Simulation summary

SevenNet-0 (machine-learned potential) gives ordered Hf0.5Zr0.5O2 in P-4m2 (+3% uniaxial strain parallel to [110]) an elastic strain energy of 12.33 meV atom⁻¹ and a uniaxial stress (tension positive) of 11.60 GPa.
DFT (PBEsol) gives BaSrHf2O6 in Fm-3m ((110) biaxial strain, ε = +0.8%) an elastic strain energy of 1.743 meV atom⁻¹ and a mean in-plane stress σ∥ (positive = tensile) of 2.671 GPa.